DFT results

With rev-vdW-DF2, we obtain for the band of the antisymmetric deformation of CH3 bonded to N (mixed with the antisymmetric deformation of CH3 bonded to C; scissor of CH2 bonded to C and N; 4 modes per cell) at the reacting site before the step (O)2Hf(NEtMe)2* + H2O → (O)2Hf(NEtMe)(OH)* + HNEtMe (earlier: Hf(NEtMe)4 binds at O-H and loses NEtMe as HNEtMe, then the grafted group loses NEtMe as HNEtMe to another O-H) on amorphous SiO2 with 4.1 OH per nm² (1.5 nm² cell) (remark: such values missed their lab check in r2SCAN+rVV10; one small patch, and a learned potential made the glass) an intensity-weighted ⟨ν̃_harm⟩ of 1434 cm-1.
With r²SCAN, we obtain for the carbon-phosphorus pair (C_Ge–P_Ge) in diamond-cubic germanium [Fd3̄m, No. 227] (at the measured lattice, charge -1, C3v symmetry, local vibrational mode: the highest of 2, 2-fold degenerate) a vibrational frequency in the harmonic approximation of 679 cm-1, a vibrational wavenumber in the harmonic approximation using a cell with 64 sites and a single k point of 689 cm-1 and a harmonic wavenumber ν̃ with the defect's carbon-12 atom replaced by carbon-13 of 654 cm-1.
With r²SCAN+rVV10, we obtain for the band of the symmetric Mo-Si stretch of SiH bonded to four Mo (one mode per cell) at the reacting site before the step SiH2* → SiH* + H* (earlier: SiH4 dissociates at its bond to H, then the fragment gives H to the face) on bare molybdenum (110) substrate (1.1 nm² cell) (remark: such values missed their lab check in r2SCAN+rVV10) a vibrational frequency in the harmonic approximation of 382 cm-1 and a harmonic freq. (deuterated, H → D) of 374 cm-1.
With r²SCAN+rVV10, we obtain for the band of the symmetric N-H stretch of NH2 bonded to Si (2 modes per cell) at the reacting site before the step N-H* + Hf(NMe2)4 → N-Hf(NMe2)3* + HNMe2 on a-Si₃N₄ with NH₂ and NH surface densities of 4.3 and 4.3 nm⁻² (1.2 nm² cell) (remark: such values missed their lab check in r2SCAN+rVV10; one small patch, and a learned potential made the glass) an intensity-weighted ⟨ν̃_harm⟩ of 3484 cm-1, a Morse-corrected vibrational frequency of 3326 cm-1 and a harmonic freq. (deuterated, H → D) of 2520 cm-1.